Calculated properties

At the GGA-PBE level, a neutral aluminum vacancy (V_Al) in D0c AlPt₃ (32-atom host supercell, Pt-rich regime) shows a formation enthalpy of 0.96 eV.

At the PET-OMAD-S (machine-learned potential) level, a neutral lanthanum vacancy (V_La) (site 2 of 3) in LaY (#160) (24-atom host supercell, Y-rich regime) shows a formation enthalpy of 1.13 eV.

At the PBE+D3(BJ) level, a neutral Se vacancy (site 2 of 4) in TaW3Se8 (P-6m2) (36-atom cell, from the pure elements) shows a formation enthalpy of 3.36 eV.

At the MACE-MPA-0+D3(BJ) (machine-learned potential) level, a neutral tellurium antisite on the zinc site (Te_Zn) in Cd₃Se₂Te₂Zn (#35) (32 atoms per supercell, pure elements as reference) shows a formation enthalpy of 2.04 eV.

According to PET-OMat-S (machine-learned potential), a neutral titanium vacancy (V_Ti) in Ni₅Ti (#216) (24-atom host supercell, Ni-rich regime) has a formation enthalpy of 3.27 eV.

According to GGA-PBEsol, a neutral Mg vacancy (next to 4 S) in Mg2Zn3S4Se (Cm) (30-atom cell, from the pure elements) has a formation enthalpy of 5.70 eV.

At the PET-OMat-S (machine-learned potential) level, a neutral indium vacancy (V_In) (2-fold site) in Co₂In₉K (#191) (24 atoms per supercell, pure elements as reference) shows a formation enthalpy of 1.30 eV.

According to GGA-PBEsol, a neutral aluminum vacancy (V_Al) in AlGa₂P₃ (#119) (30 atoms per supercell, pure elements as reference) has a formation enthalpy of 4.88 eV.

According to MACE-MPA-0 (machine-learned potential), a neutral gallium vacancy (V_Ga) in zinc-blende gallium nitride (#216) (32-atom host supercell, N-rich regime) has a formation enthalpy of 5.30 eV.

According to GGA-PBEsol, a neutral arsenic vacancy (V_As) in anduoite (ruthenium diarsenide) (24-atom host supercell, Ru-rich regime) has a formation enthalpy of 2.91 eV.

At the SevenNet-0 (machine-learned potential) level, a neutral zinc vacancy (V_Zn) in ordered Mg₀.₈Zn₀.₂O (#166) (40 atoms per supercell, pure elements as reference) shows a formation enthalpy of 4.42 eV.

At the r2SCAN meta-GGA level, a neutral Mg vacancy in LiMgAs (F-43m) (48-atom cell, from the pure elements) shows a formation enthalpy of 3.80 eV.

At the PBE+D3(BJ) level, a neutral Se interstitial in SiSe2 (Ibam) (48-atom cell, Si-rich) shows a formation enthalpy of 1.41 eV.

According to GGA-PBEsol, the neutral hydrogen interstitial (Hᵢ) in manganese diboride (MnB₂) (#191) (24-atom host supercell, B-rich regime) has a formation enthalpy of 1.99 eV.

At the PBE+D3 level, a neutral tin antisite on the sulfur site (Sn_S) in ordered SnS₀.₅Se₁.₅ (#6) (24 atoms per supercell, pure elements as reference) (remark: doubtful: it includes the strain energy of another functional's geometry) shows a formation enthalpy of 1.49 eV.

At the GGA-PBEsol level, a neutral lithium vacancy (V_Li) in LiNaNbO₆Ta (#146) (40 atoms per supercell, pure elements as reference) shows a formation enthalpy of 5.48 eV.

At the PBEsol+D3(BJ) level, a neutral carbon vacancy (V_C) (site 4 of 4) in ordered Si₂.₅Ge₀.₅C₂ (#8) (30 atoms per supercell, pure elements as reference) (remark: doubtful: it includes the strain energy of another functional's geometry) shows a formation enthalpy of 1.22 eV.

At the GGA-PBE level, a neutral Ga vacancy (site 2 of 3) in InGa3Al2Sb6 (P3m1) (36-atom cell, from the pure elements) (remark: doubtful: it includes the strain energy of another functional's geometry) shows a formation enthalpy of 1.73 eV.

At the GGA-PBEsol level, a neutral yttrium vacancy (V_Y) in NaCl-type yttrium antimonide (32-atom host supercell, Y-rich regime) shows a formation enthalpy of 4.81 eV.

At the GGA-PBEsol level, a neutral aluminum vacancy (V_Al) in AlGaO₃ (#148) (40 atoms per supercell, pure elements as reference) shows a formation enthalpy of 12.21 eV.

At the GGA-PBE level, the neutral lithium interstitial (Liᵢ) in alpha′-gallium(III) sulfide (#9) (30-atom host supercell, Ga-rich regime) shows a formation enthalpy of -0.80 eV.

At the r2SCAN meta-GGA level, neutral antisite chlorine on the platinum sublattice in orthorhombic Cs2PtCl3F3 (Fmm2) (36-atom cell, from the pure elements) (remark: doubtful: the cell's symmetry or starting geometry may have kept it from a lower structure) shows a formation enthalpy of 5.95 eV.

At the GGA-PBE level, a neutral germanium antisite on the carbon site (Ge_C) (site 5 of 5) in ordered Ge₀.₂Si₀.₈C (#8) (30 atoms per supercell, pure elements as reference) shows a formation enthalpy of 4.05 eV.

According to GGA-PBEsol, a neutral selenium vacancy (V_Se) (site 2 of 3) in ordered ZnS₀.₅Se₀.₅ (#156) (36 atoms per supercell, pure elements as reference) has a formation enthalpy of 3.43 eV.